DFT results

TiSi<sub>2</sub> [Fddd], fluorine diffusing interstitially, along the fastest axis [100], indexed with a shortest and c longest, HF and H<sub>2</sub> each at 1 bar, dilute limit assumed, formation of compound phases excluded by PBEsol + harmonic transition-state theory on rescaled r2SCAN geometries and vibrations (remark: not checked against measurements) => common logarithm of the permeability coefficient in atoms per metre per second at 100 °C -24.8, common logarithm of the permeability coefficient in atoms per metre per second at 400 °C -5.9, common logarithm of the permeability coefficient in atoms per metre per second at 800 °C 3.1
hydroxylated anatase TiO<sub>2</sub>(001) surface (4.7 terminal OH/nm²), Ti atom (in Cl3Ti; bonded to 3 Cl, and to 2 O of the surface) of the adsorbed product of the step O-H* + TiCl4 → O-TiCl3* + HCl, adsorbed at an areal density of 0.78/nm² by PBEsol ΔSCF on r2SCAN+rVV10 geometries (remark: its lab check passed, but had no case like this; the real surface's full reconstruction is left out; the product may have lower forms; less sure, as electrons probably drifted into a level that the hole pulls down; less sure for a transition metal in a compound) => Ti 2p3/2 binding energy shift relative to the substrate peak -0.11 eV
perovskite SrTiO3 with 2 Sc for Ti and 1 O vacancy in 8 formula units, lowest arrangement found, stress-free, space group P1 by r2SCAN+rVV10 (remark: not checked against measurements) => mean bond distance around Sr 2.731 Å, minimum first-shell bond length R<sub>min</sub> of Sr 2.531 Å, ECN of Sr 10.3, Δr<sub>max</sub>(Sr) from the ideal site 0.17 Å, mean bond distance around Sc 2.076 Å, minimum first-shell bond length R<sub>min</sub> of Sc 2.027 Å
polar orthorhombic (Pca21) ZrO2 with Ti on 6.25% of the cation sites, (111) film at 0% biaxial strain, one quasi-random Zr30Ti2O64 cell, single domain, axis 1 the long one and 3 along the polarization as counted from fluorite by DFT-LDA (remark: not checked against measurements) => second-order elastic constant C44 85 GPa, second-order elastic constant C55 89 GPa, second-order elastic constant C66 128 GPa
Al [Fm-3m], Fe substituting for Al at the unstable stacking fault for 1/6[11-2] slip on (111) by RPBE on r2SCAN geometries (remark: not checked against measurements; the reference site may not be converged) => ΔE<sub>seg</sub> (site adjacent to the fault plane, nearest position, negative = segregation favored) 0.120 eV, segregation energy at the lowest-energy site near the fault (negative = bound) -0.033 eV
clean strained-Si (001) surface (2×1, +1.5% in-plane strain), reaction Al (second layer) + Si (top layer) → Al (top layer) + Si (second layer) (direct exchange between the top two layers; the two bonded atoms swap places directly, with no adatom or vacancy to help), lateral cell area of 2.44 nm² by r2SCAN+rVV10 (remark: a bare dimer is flat rather than buckled in some state; on this stretched face a flat dimer may be lower) => E<sub>ZPE</sub>(TS) − E<sub>ZPE</sub>(initial state) -0.05 eV, ZPE(final state) − ZPE(initial state) 0.01 eV
single Zr atom on unsupported 1H-phase MoS<sub>2</sub> monolayer with a pore left by removing one Mo and its full shell of six S by r2SCAN+rVV10 (remark: this method missed its lab check; the saddle is unconfirmed; may not be converged; the empty opening is metastable) => energy at the top of the pass-through barrier, relative to the atom far from the sheet -8.17 eV, ΔE<sub>TS</sub> for passing through the sheet (ref. bulk Zr) -2.21 eV, relative energy of the pass-through transition state (zero: adatom on pristine sheet) -5.21 eV
a-HfO<sub>2</sub> on a-In<sub>3</sub>GaZn<sub>2</sub>O<sub>8</sub>, N on O's site with added H (charge 0; 2.4 Å into the amorphous In3GaZn2O8 from the interface; nearest its centre are H at 0.5 Å, N at 0.5 Å and Zn at 2.1 Å) in a stack by PBEsol on HSE06 geometries (remark: atoms' shifts narrowly missed their lab check; one small model of the interface; a lower structure may be missing) => initial-state ΔBE(O 1s) due to the defect (single atom, higher ΔBE of 2 site types 2.9 Å from defect center) 0.08 eV, defect-induced initial-state O 1s CLS of a single atom at 3.2 Å from the centre of the defect -0.08 eV, defect-induced initial-state O 1s CLS of a single atom at 3.3 Å from the centre of the defect 0.04 eV, defect-induced initial-state Hf 4f CLS of a single atom at 3.5 Å from the centre of the defect -0.01 eV, mean defect-induced chemical shift of the oxygen 1s binding energy (initial state, 2 atoms at 3.5 Å from the defect centre) 0.10 eV, defect-induced initial-state O 1s CLS of a single atom at 3.6 Å from the centre of the defect 0.06 eV